the electron-induced dipolar dissociation of gaseous SiF(OH) into SiF⁺ and OH⁻ was studied in B2GP-PLYP-D3(BJ)//ωB97X-D3(BJ) (remark: not checked against measurements), where its thermochemical threshold Eth(0 K) equals 11.05 eV. The reaction O(surface) + F2(g) → 2 F(surface) + 1/2 O2(g) on fluorine-terminated MgO(111) slab with 13.1 bridging F per nm², modified by substituting 2 F for each of 1.1 O atoms per nm² (0.92 nm^2 surface supercell) was studied in r²SCAN+rVV10 (remark: not checked against measurements; a rebuilt layer, which a real surface needn't reach), where its cumulative average reaction energy up to this coverage, starting from zero equals -3.25 eV. Within r2SCAN meta-GGA, a Zn atom (bonded to 5 O; to 4 O without the defect; 2.46 Å from the defect) at interstitial H (charge -1; as a hydroxyl; nearest metals Ga at 2.4 Å, Zn at 2.5 Å, Zn at 2.5 Å, In at 2.6 Å and In at 3.1 Å) in a-InGaZnO4 (low density, 5.24 g/cc) (remark: not checked against measurements; a learned potential made the glass; metals trap two of the electrons, and in HSE06 such forms are almost never as stable as charge +1; includes a lasting rearrangement of the glass; without the cell's charged background, about 0.2 eV higher per unit of positive charge; with the core hole its sign may differ) is found to have an initial-state Zn 1s binding energy relative to the average for zinc in the defect-free film of -0.11 eV and an initial-state chemical shift of the Zn 1s XPS binding energy from the same atom's defect-free value of -0.76 eV. An O atom (bonded to 4 In; 3.37 Å from the defect) at an O vacancy holding two H (charge +2; as one H on metal and a hydroxyl; the missing O was bonded to 3 In; nearest metals In at 2.1 Å, In at 2.1 Å, In at 2.3 Å, In at 3.4 Å and In at 3.6 Å) in a-InZnO (In:Zn = 5:1) was studied in r2SCAN meta-GGA (remark: not checked against measurements; a learned potential made the glass; includes a lasting rearrangement of the glass; without the cell's charged background, about 0.2 eV higher per unit of positive charge; with the core hole its sign may differ), where its initial-state O 1s binding energy relative to the average for oxygen in the defect-free film equals 0.04 eV and its initial-state chemical shift of the O 1s XPS binding energy from the same atom's defect-free value equals 0.07 eV. Within DFT (PBEsol), the band of the antisymmetric deformation of CH3 bonded to N (8 modes per cell) at the reacting site after the step N-H* + HfCp(NMe2)3 → N-Hf(C5H5)(NMe2)2* + HNMe2 on (0001) face of beta-Si3N4 carrying 6.0 NH2 sites and 6.0 NH sites per nm² (supercell cross-section 1.5 nm²) (remark: such values missed their lab check in r2SCAN+rVV10; the product may have lower forms) is found to have a harmonic vibrational frequency (intensity-weighted average) of 1411 1/cm. Within LAK + defect scattering theory, Mg on Ag's site in Ag (space group Fm-3m) is found to have a Δρ0/c in the dilute limit of 0.600 μΩ cm per at.%. Within r²SCAN+rVV10, one Bi atom on free-standing monolayer 1T-ZrS2 with one S vacancy in the upper face (remark: not checked against measurements; may not be converged) is found to have a through-layer migration barrier for an atom landing on the upper face, relative to its landing site of 3.93 eV and a permeation barrier through the sheet from the lower side, relative to the adsorption site where the atom lands of 3.93 eV. Within r²SCAN+rVV10, a surface Mo atom (bonded to 10 Mo, and to N of the adsorbate; 0.1 Å above the adsorbate-free surface's top heavy atom; one of 2 alike) beside intact adsorbed NH2 on bare Mo(110) (coverage 0.89 per nm²) is found to have a shortest Mo–Mo bond of 2.69 angstrom, a longest Mo–Mo bond length of 3.18 angstrom and a Mo–N bond length to the adsorbate of 2.17 angstrom. Within ωB97M-V/C-PCM//B3LYP-D4, hydrolysis of the Ga–P bond in the GaP cluster model Ga(OH)2(H2O)-PH2 by H2O in aqueous solution (no further explicit waters, etchant at 1 mol/L, hydrolysis) (remark: this method missed its lab check; the change with temperature is unreliable; the metal has fewer neighbors than in many solids, so may react far more easily than its film; the metal may hold too few waters; ωB97M-V's barriers on metals are below measured ones) is found to have a base-10 logarithm of the per-bond Eyring rate (s⁻¹) in neat water at 80 °C of -0.2 and a base-10 logarithm of the per-bond Eyring rate (s⁻¹) in neat water at 160 °C of 1.3. W-O bond breaking by HF2⁻(aq) in WO3 modeled as a WO2(OH)-OWO2OH cluster (3 additional explicit waters, etchant concentration 1 mol L⁻¹, via initial coordination of the entering ligand to the metal, not the lowest route located) was studied in ωB97M-V/C-PCM//B3LYP-D4 (remark: this method missed its lab check; the metal has fewer neighbors than in many solids, so may react far more easily than its film; the metal may hold too few waters; ωB97M-V's barriers on metals are below measured ones; forms with a further bridge, which can be much lower, were left out), where its overall free-energy barrier ΔG‡ (25 °C, largest climb from the reactants or any earlier minimum) equals 51.5 kJ mol⁻¹. Within PBEsol on rescaled r²SCAN geometries, a free-standing 0.64 nm thick (0001) film of Ru (space group P63/mmc) (3 atomic layers, with 7.9 Cl atoms/nm² adsorbed in an ordered layer on the top face) (remark: not checked against measurements; the adsorbed atoms are so close that they probably repel and overlap) is found to have a chlorine adsorption energy ΔE_ads per adatom (referenced to ½ Cl2, negative if favorable, without zero-point correction) of -1.77 eV. Within HISS, an N vacancy in the near-interface region of Si3N4 on polar-face Al0.25Ga0.75N (interface 2 between Al0.25Ga0.75N (N face, (000-1)) and amorphous Si3N4, 3.7 Å into the Si3N4, 3 Si nearest neighbours, EF at VBM (Al0.25Ga0.75N), with respect to N2 molecules) (remark: one site in one model; includes a wider rearrangement of the stack; the defect moves or rebonds away from this site; not converged with the cell's size; not checked against measurements) is found to have an E_f (q = +3) of -4.77 eV. Within LDA on r²SCAN+rVV10 geometries, strontium substituted on the hafnium site at the 180° domain wall on (010) in ferroelectric Pca2_1 Hf0.5Zr0.5O2 (cations ordered in alternating (001) layers, Pbca-type wall reversing the tetragonal pattern but keeping polar-layer registry, q = -2 defect on the (0, 0, 0) site of the paraelectric parent cell, one per 53 Å² of wall) (remark: not checked against measurements; uncorrected for its images' field, which can attract the wall) is found to have an Eb to the domain wall (positive if attractive) of 0.090 eV and an abs(E_domain 1 − E_domain 2) of the defect of 0.001 eV. Within r²SCAN+rVV10, the reaction Si-O + HBr → Si-Br + H-O of one molecule with one Si-O bond in a-Si2N2O (average of 3 typical bonds) (remark: barely checked against measurements; a learned potential made the glass; probably about 0.2 eV too low, to judge by coupled cluster on molecules; many such bonds gave no path; at some sites the attacked bond doesn't fully break) is found to have a transition-state energy relative to the gas-phase molecule and pristine glass of 3.55 eV and a ΔE‡ relative to the molecule's lowest minimum beside the bond of 1.41 eV. An H atom (of a hydroxyl; nearest O at 0.988 and 1.73 Å; its O has Zn at 1.97 Å (which has 4 O), In at 2.20 Å (6 O)) at interstitial H (charge +1; as a hydroxyl; nearest metals Zn at 2.4 Å, In at 2.6 Å, Ga at 2.7 Å, In at 3.1 Å and In at 3.1 Å) in amorphous InGaZnO_x (In/Ga/Zn molar ratio 3/1/1) was studied in HSE06 on r²SCAN geometries (remark: such values missed their lab check, which had only other elements; a learned potential made the glass), where its ²H C_Q equals 0.225 MHz and its electric-field-gradient (EFG) asymmetry η equals 0.03. F on C's site next to a vacancy of Si in 4H-SiC (space group P63mc) (4H polytype, charge -2, spin 1/2, on the hexagonal site of Si and the quasi-cubic site of C, about C1 symmetry, nucleus: Si with 4 C at 1.83 to 1.92 Å, 1.83 Å from the atom with the most spin) was studied in HSE06 hybrid DFT (remark: the isotropic part lacks core polarization), where its Fermi-contact hyperfine coupling a for silicon-29 equals 31.5 MHz and its anisotropic ²⁹Si hyperfine constant b (A∥ = a + 2b) equals 0.92 MHz. Within r2SCAN meta-GGA, zinc blende Al0.67Sc0.33N with Ti on 12.5% of the cation sites and compensating vacancies on 4.17% of the cation sites (stress-free, one quasi-random Al24Sc16Ti6N48 cell) (remark: not checked against measurements) is found to have a relative energy (wurtzite phase = 0) of 144.6 meV per formula unit. Si on Ge's site next to a vacancy of O in rutile GeO2 (space group P42/mnm) (charge +2, atom: Ge with 5 O at 1.77 to 1.87 Å, 2.1 Å from the defect) was studied in HSE06 ΔSCF on r²SCAN geometries (remark: such values missed their lab check), where its Ge 2p BE shift vs. pristine crystal equals 1.05 eV. The band of the Si-O stretch of O bonded to two Al and Si (mixed with the skeletal bend at Si bonded to three C and O; one mode per cell) at the reacting site after the step O-H* + SiMe3Cl → O-SiMe3* + HCl on OH-terminated α-Al2O3(0001) with 15.3 bridging OH nm⁻² (supercell cross-section 1.4 nm²) was studied in DFT (PBEsol) (remark: such values missed their lab check in r2SCAN+rVV10; the product may have lower forms), where its ν̃_harm equals 891 1/cm. polar orthorhombic (Pca21) ZrO2 with Ba on 3.12% of the cation sites and compensating vacancies on 1.56% of the O sites ((111) film, in-plane biaxial strain +3%, a single quasi-random Zr31BaO63 configuration) was studied in HSE06 on r²SCAN+rVV10 geometries (remark: not checked against measurements), where its theoretical band gap (counting any defect levels) equals 5.3 eV. Within RPBE, manganese at the Σ3 (112)[1-10] symmetric tilt grain boundary in fcc rhodium (solute coverage of one atom per 0.71 nm²) (remark: the same calculation in r2SCAN missed its lab check) is found to have an energy change on moving the solute from a substitutional site in bulk Rh to the most stable segregation site of -0.03 eV. Within ωB97M-V//r²SCAN+rVV10, an inhibitor layer of butyl(dimethylamino)dimethylsilane (bound by SiMe2(nBu)(NMe2) + H* → SiC6H15* + C2H7N) on a-HfO2 slab with 6.7 surface OH per nm² (simulation cell cross-section 1.19 nm²) (remark: r2SCAN+rVV10 missed its lab check on layers' densities and losses; one patch of a glass that a learned potential made) is found to have a saturation density of molecules, until sites are exhausted or further molecules bind over 0.7 eV more weakly than the first of 2.5 molecules per nm². An In atom (bonded to 6 O; 2.52 Å from the defect) at interstitial H (charge +1; as a hydroxyl; nearest metals Ga at 2.3 Å, In at 2.5 Å, In at 2.5 Å, Ga at 2.7 Å and Ga at 2.9 Å) in a-InGaO (In:Ga = 1:2) was studied in HSE06 on r²SCAN geometries (remark: such values missed their lab check, which had only other elements; a learned potential made the glass), where its ¹¹⁵In NQCC (C_Q) equals 248 MHz. polar orthorhombic (Pca21) ZrO2 with Er on 6.25% of the cation sites and compensating vacancies on 1.56% of the O sites ((001) film, in-plane biaxial strain +2%, a single quasi-random Zr30Er2O63 configuration) was studied in r2SCAN meta-GGA (remark: not checked against measurements), where its cell parameter a equals 5.400 angstrom, its b-axis lattice parameter equals 5.188 angstrom and its unit-cell parameter c equals 5.067 angstrom. Within B2GP-PLYP-D3(BJ)//ωB97X-D3(BJ), dissociative ionization of gas-phase NiHBr by electron impact to give NiH⁺ + Br + 2e⁻ (remark: not checked against measurements) is found to have a thermochemical threshold Eth(0 K) of 11.36 eV. the electron-induced dipolar dissociation of gaseous CFClBr2 into F⁻ and CClBr2⁺ was studied in B2GP-PLYP-D3(BJ)//ωB97X-D3(BJ) (remark: not checked against measurements), where its thermochemical threshold Eth(0 K) equals 8.81 eV. Within r²SCAN-D4//ωB97X-D3(BJ), the gas-phase abstraction MoCl5 + SiH3 → MoCl4 + SiH3Cl (remark: the same calculation in ωB97M-V missed its lab check on transition metals' reaction enthalpies) is found to have a ΔHr(T = 298 K) of -241.4 kJ mol⁻¹. Within ωB97M-V//ωB97X-D3(BJ), the gas-phase ion-pair formation e⁻ + SiH2(C2H4) → SiH(C2H4)⁺ (rearranged) + H⁻ + e⁻ (remark: not checked against measurements) is found to have a thermochemical threshold Eth(0 K) of 9.70 eV. Within r²SCAN + Landauer transport, Ru_Al substitution at the Σ3 (111)[1-10] STGB in CsCl-type RuAl (6.49 at/nm² of solute) (remark: this method missed its lab check on pure metals' clean boundaries; may not be converged) is found to have a change in specific resistance relative to the clean grain boundary of -0.2 fΩ m², a resistance–area product (RA) of 1.31 fΩ m², an average electron reflection coefficient of 64.5 % and an area-normalised Landauer conductance, G/A of 0.4927 ×10¹⁵ S/m². [In(C2H4NO2)(H2O)4]2+ (solvent: water) (octahedral, singlet, ligand bound by 1 O on N and 1 carbonyl O, protonated at amide N; ligand, in any protonation state: acetohydroxamate) was studied in ωB97M-V/SMD//B3LYP-D4 with 12 explicit outer waters, where its summed IAO partial charge of the outer waters equals 0.65 e. Within HSE06 ΔSCF on r²SCAN+rVV10 geometries, a surface O atom (bonded to Si, and to Zr of the adsorbate; 0.1 Å above the adsorbate-free surface's top heavy atom) beside reacted ZrCp(NMe2)3 (turned into C11H24N3Zr (with H from the slab, on O)) on Si(100)-2×1 surface saturated with H–Si–Si–OH dimers, all oriented the same way within a row (at a coverage of 0.85/nm²) (remark: its lab check passed, but had no case like this; other products may be lower) is found to have an O 1s binding energy (referenced to the vacuum level of the adsorbate-free surface, calibrated to one measured line) of 534.67 eV. A surface Ir atom (bonded to 9 Ir, and to C of the adsorbate; 0.1 Å above the adsorbate-free surface's top heavy atom; one of 2 alike) beside reacted CH2 (split into CH (on Ir) and H (on Ir)) on bare Ir(111) (coverage 0.98 per nm²) was studied in RPBE ΔSCF on r²SCAN+rVV10 geometries (remark: other products may be lower), where its Fermi-referenced Ir 4f7/2 XPS binding energy calibrated to a single measured peak equals 60.58 eV and its ΔEB(Ir 4f7/2) relative to the substrate line equals -0.23 eV.